Simulation summary

magnesium copper indium sulfide MgCu2In2S5 in Cm, monoclinic, +3% biaxial strain in the (010) plane by r2SCAN+D4 => volume 22.1 Å³ per atom
Hf3VC2Si2 in P3m1 by HSE06 hybrid DFT => D(E) averaged from about 0.2 eV below to about 0.2 eV above E_F 0.253 states/eV per atom, spin polarisation near the Fermi level -2.96 %, largest local magnetic moment (spin contribution) 1.020 μ_B
W2V2Ge3Si5 in P4mm, tetragonal by vdW-DF3-opt1 => volume 13.7 Å³ per atom
beryllium zinc selenide BeZn3Se4 in P-4m2, tetragonal by DFT (PBEsol) => volume 20.9 Å³ per atom